Simulation summary

With DFT-PBEsol, we obtain for a Ga_P^{×} center in In2Ga2PAs3 (P3m1, #156) (32-atom supercell) a theoretical occupied-unoccupied gap of 0.000 eV.
With hybrid DFT (HSE06), we obtain for a Hg_In center (site 6 of 7) in In7GaAs6Sb2 (Pm, #6) (sublattice concentration 1/14) a theoretical occupied-unoccupied gap of 0.000 eV.
With DFT (LDA), we obtain for In5Al3As2Sb6 (Pm, #6) a theoretical occupied-unoccupied gap of 0.037 eV.
Calculations on a Sb_Bi center in half-Heusler ScNiBi (F-43m, #216) (sublattice concentration 1/8) with DFT-PBEsol yield a theoretical occupied-unoccupied gap of 0.195 eV.
With DFT-PBEsol, we obtain for Pd substituting for Cd in Cd2GeAs4 (Pnma) (1 in 8) (remark: doubtful) a theoretical occupied-unoccupied gap of 0.000 eV.
Calculations on a N_Al^{×} center (next to 4 P) in Ga2Al2NP3 (P3m1, #156) (32-atom supercell) with DFT-PBEsol yield a theoretical occupied-unoccupied gap of 0.000 eV.
Calculations on La2PbI2 (P-3m1) with rVV10 yield a theoretical occupied-unoccupied gap of 0.165 eV.
Calculations on a P_S center (site 4 of 4) in Hg2ZnS2Se (Cm, #8) (sublattice concentration 1/12) with hybrid DFT (HSE06) (remark: doubtful: a missing or small moment may come from starting with too little spin, or none) yield a theoretical occupied-unoccupied gap of 0.000 eV.
With PBEsol+D3(BJ), we obtain for a V_In^{×} center (site 3 of 3) in In3Ga4AsSb6 (P1, #1) (28-atom supercell) a theoretical occupied-unoccupied gap of 0.000 eV.
Calculations on a Sb_Cd center (site 2 of 2) in Mg3Cd3Zn2Se8 (P-4, #81) (sublattice concentration 1/6) with MS1 yield a theoretical occupied-unoccupied gap of 0.000 eV.
Calculations on Au substituting for Ag (site 2 of 2) in LiAg2SbSe4 (I-4) (1 in 8) with evGW0@r2SCAN yield a theoretical occupied-unoccupied gap of 0.769 eV.
Calculations on Co3Se4O10Cl2 (C2/m, #12) with PBEsol+SOC yield a theoretical occupied-unoccupied gap of 0.000 eV.
Calculations on CaLaAuSn (F-43m, #216) with hybrid DFT (HSE06) yield a theoretical occupied-unoccupied gap of 0.000 eV.
With BEEF-vdW, we obtain for NiBF5 (C2/c, #15) (remark: not the ground state) a theoretical occupied-unoccupied gap of 0.999 eV.
With DFT (r2SCAN), we obtain for Sn3GeSi2 (P3m1, #156) a theoretical occupied-unoccupied gap of 0.000 eV.
With hybrid DFT (HSE06), we obtain for a V_P^{×} center (site 6 of 7) in In7AlP7As (Pm, #6) (32-atom supercell) a theoretical occupied-unoccupied gap of 0.000 eV.